Calculations on In$_2$O$_2$Te in No. 139 (lattice parameters set to Bi$_2$O$_2$Te values) with vdW-DF-cx yield an average DOS within approximately ±0.2 eV of the Fermi level of 0.475 states/eV per atom. Calculations on DyY in Pm-3m with LDA (remark: not the ground state) yield an average DOS within approximately ±0.2 eV of the Fermi level of 6.168 states/eV per atom, a Fermi velocity averaged over the Fermi surface of 0.799 10⁵ m/s, a spin polarization P close to the Fermi level of -61.60 %, a highest spin magnetic moment among all atomic sites of 4.622 μ_B and a relative energy E$_{rel}$ (reference: P$\bar{6}$m2 structure) of 110.1 meV atom⁻¹. With PBE+D3(BJ), we obtain for Si$_4$CGe$_3$ in No. 38 an average DOS within approximately ±0.2 eV of the Fermi level of 0.122 states/eV per atom. Calculations on CrMoN2 in P-3m1 (+2% biaxial strain in the (0001) plane) with PW91 yield an average DOS within approximately ±0.2 eV of the Fermi level of 0.681 states/eV per atom and a Fermi velocity averaged over the Fermi surface of 4.242 10⁵ m/s.